Compound & Functional & Remark & Substitutional Cr energy relative to the most stable Cr site there [eV] & Relative energy of the substitutional Cr–vacancy pair on Cu sites, referenced to the most stable Cr state there [eV] \\
\hline
Cr diffusion in the Cu bulk & r2SCAN & this method missed its lab check & 0.00 & 1.14 \\